r²SCAN run on In3Ni2La3 [C2/m] finished: atomic volume = 25.0 Å^3/atom
r²SCAN run on Be2SrRb2H8 [R-3m] finished: atomic volume = 13.6 Å^3/atom